First-principles data

Si(100)-(2×1) with Cl-saturated dimers (1 Cl on each dimer Si), one impact of a neutral 15 eV Ar atom, incident along the normal, aimed at a point 0.1 Å from the middle of the widest gap between the top atoms, on a line that passes 1.90 Å from Si 1.2 Å below the top and 0.15 Å from Si 2.5 Å below the top, slab at 0 K / RPBE on r2SCAN geometries (remark: not checked against measurements; one trajectory, not a mean) / net energy change of the relaxed slab plus any departed species at rest, relative to the pristine slab and the free projectile: 4.74 eV
fluorinated (-111) surface of monoclinic HfO2 with 18.3 fluorine atoms per square nanometer, one impact of a neutral 25 eV Ar atom, incident along the normal, on a line that passes 1.14 Å from F 1.0 Å above the top and 1.30 Å from Hf 0.5 Å below the top, slab at 0 K / PBEsol on r2SCAN geometries (remark: not checked against measurements; one trajectory, not a mean; too near zero to tell its sign) / net energy change of the relaxed slab plus any departed species at rest, relative to the pristine slab and the free projectile: 0.01 eV